Computed values

We ran HSE06 (partly with r2SCAN force constants) + T-matrix and Boltzmann transport on Mn substituting for Al in wurtzite AlN (P63mc) (defect conc. 1E20/cm³, zero charge, 4 unpaired e⁻, directional avg.) (remark: the same calculation in r2SCAN missed its lab check; leaves out scattering by the defect's spin or reorientation) and found that its lattice thermal conductivity at 300 K (with only the defect's mass change) is 230 W/(m K) and its lattice thermal conductivity at 300 K (with only the defect's force-constant change) is 179 W/(m K).